According to hybrid DFT (HSE06), V2CoOs (P4/mmm) (remark: doubtful: it includes the strain energy of another functional's geometry) has an E$_{mix}$ (ref. VCo and VOs, both Pm$\bar{3}$m) of -86.55 meV/atom.